1. In3Ga2Al3P8 (space group Pm), neutral P interstitial, 32-atom cell: HSE06 theoretical HOMO-LUMO energy gap ΔE_HL 0.000 eV